First-principles data

crystal & space group & system & functional & remark & result \\
\hline
surface reaction CH3CHCH2_ads → CH2CHCH2_ads + H_ads on single-crystal Pt(111) & - & - & rev-vdW-DF2 & not checked against measurements & ΔrE for separately adsorbed species -0.16 eV \\
vitreous HfO2 & - & reaction Hf-O + H2S → Hf-SH + H-O of one molecule with one Hf-O bond, mean over 3 typical bonds & rev-vdW-DF2 on r2SCAN+rVV10 geometries & the same calculation in r2SCAN+rVV10 missed its lab check on reaction energies; a learned potential made the glass; the search is unsure in glasses with a metal; many such bonds gave no path; at some sites the attacked bond doesn't fully break; at some sites it includes a lasting rearrangement of the glass & product-state energy with the free molecule plus empty glass as the zero of energy (negative = more stable) 3.11 eV \\
alpha-Al2O3 & R-3c & La_Al-C_Al, charge 0, spin 1/2, about C1 symmetry, nucleus: Al with 6 O at 1.83 to 1.98 Å, 2.67 Å from the atom with the most spin & hybrid DFT (HSE06) & - & ²⁷Al CQ 1.26 MHz; asymmetry of the EFG tensor 0.81; atomic spin population (Voronoi partitioning) 0.009 electrons; s-orbital spin population in the atom's PAW sphere 0.003 electrons; p contribution to the site's PAW-sphere spin magnetisation 0.004 electrons; d contribution to the site's PAW-sphere spin magnetisation 0.002 electrons \\
bilayer of ZrSSe (Se-Zr-S from the bottom) on ZrSSe (S-Zr-Se from the bottom) with its upper layer shifted 5/12 of the cell's long diagonal from AbC CaB stacking & - & sites lettered from the bottom, anions in capitals, AbC AbC is at 1/3 & r2SCAN+rVV10 & not checked against measurements & relative energy with respect to AbC AbC stacking 12.95 meV per unit cell; interlayer separation measured between the facing planes of atoms 3.160 Å \\
amorphous 1:1:4 indium-gallium-zinc oxide & - & O atom (bonded to 1 Ga and 2 Zn; 3.04 Å from the defect) at an O vacancy holding one H (charge -1; as H on metal; the missing O was bonded to 1 In and 2 Zn; nearest metals Zn at 1.6 Å, Zn at 1.8 Å, In at 1.8 Å, Zn at 2.8 Å and In at 2.9 Å) & LAK on r2SCAN geometries & such values missed their lab check; a learned potential made the glass; metals trap two of the electrons, and in HSE06 such forms are almost never as stable as charge +1 & ¹⁷O quadrupole coupling constant (C_Q) 4.42 MHz \\
subsurface interstitial H under the W(100) surface & - & 1.2 H atoms/nm², most stable site 2.15 to 4.3 Å deep & BEEF-vdW on rescaled rev-vdW-DF2 geometries & - & H solution energy relative to half a gas-phase H2 molecule (negative if exothermic) 1.01 eV \\
bare AlN(0001) with a (2×2) Al adatom reconstruction & - & reaction PH3(g) → PH2* + H* (dissociative adsorption; PH2 goes to the Al rest atom and H to the Al adatom) at an adatom and the nearest rest atom (bare Al and bare Al), 1.00 nm² cell & HSE06-D3(BJ)//r2SCAN+rVV10 & its k-points omit Γ, so the gap may be too wide & calculated gap between the highest occupied and lowest unoccupied levels of the unreacted thin slab (surface states included) 1.88 eV; slab HOMO energy vs. vacuum before reaction -4.66 eV; vacuum-aligned lowest empty level of the slab before the surface reaction -2.78 eV; calculated band gap Eg of the thin slab with surface states at the transition-state geometry 1.67 eV \\
a 2-atom Pd cluster on Si(100)-(2×1), with one H on each dimer atom & - & lowest form found, including any reaction with the surface & r2SCAN+rVV10 & this method missed its lab check; an atom lies within the surface; it reacts with the surface, and a lower structure may well be missing; this method wrongly makes the bulk metal magnetic & formation energy per metal atom (reference: bulk metal) 0.43 eV \\
amorphous 2:3:1 indium-gallium-zinc oxide & - & Zn atom (bonded to 4 O at 1.96 to 2.09 Å), defect-free, quenched sample 7 & r2SCAN with semicore states & such values missed their lab check; a learned potential made the glass & zinc-67 quadrupolar coupling C_Q 10.7 MHz \\
amorphous-phase Ga2O3 & - & Ga atom (bonded to 5 O; 3.84 Å from the defect) at interstitial H (charge -1; as H on metal; nearest metals Ga at 1.5 Å, Ga at 2.6 Å, Ga at 2.6 Å, Ga at 2.7 Å and Ga at 3.4 Å) & HSE06 on r2SCAN geometries & such values missed their lab check; a learned potential made the glass; usually not the lowest form at this charge & C_Q(⁷¹Ga) 23.9 MHz \\
SrF2 & Fm-3m & decohesion between adjacent (211) planes, fluorite-type structure, cut between atomic planes 1.18 Å apart, with Sr and F outermost on both sides & DFT (r2SCAN) & on a k-mesh that may miss the band edges & calculated bandgap at a rigid opening displacement of 0.15 Å 7.52 eV; calculated bandgap at a rigid opening displacement of 0.3 Å 7.33 eV; calculated bandgap at a rigid opening displacement of 0.45 Å 7.10 eV; calculated bandgap at a rigid opening displacement of 0.6 Å 6.87 eV; calculated bandgap at a rigid opening displacement of 0.68 Å 6.74 eV; calculated bandgap at a rigid opening displacement of 0.8 Å 6.55 eV \\
Zn3MgSe4 & P-43m & Fe_Mg, an ordered alloy & hybrid DFT (HSE06) & less sure for a partly filled d or f shell; the host's gap may be too narrow; this method missed its lab check & (1+/0) level relative to the valence band maximum 0.51 eV; donor ionization energy (1+/0) 2.13 eV \\